Crystal, Functional, Theoretical largest spacing between adjacent energy levels near the Fermi level [eV], Theoretical energy of the lowest unoccupied state relative to the highest occupied state [eV]
MgAgAs-type GePtTi, B1WC, 1.787, 1.787